Calculated properties

We ran PBEsol on γ-Si3N4 (space group Fd-3m) and found that its ΔE (vs. P63/m phase) is 75.40 meV per atom. When Ge3N4 (space group I-43d, cubic) is calculated with LDA, the ΔE (vs. P63/m phase) is 27.64 meV per atom.